m-HfO2, F_O–In_Hf center, charge 0, on the O site with 3 Hf at 2.04 to 2.14 Å, atom: Hf with 6 O at 2.05 to 2.19 Å and 1 F at 2.15 Å, 2.1 Å from the defect by DFT-r2SCAN → ground-state partial charge on hafnium from Bader analysis 2.67 e, defect-induced change in the Bader charge on hafnium 0.02 e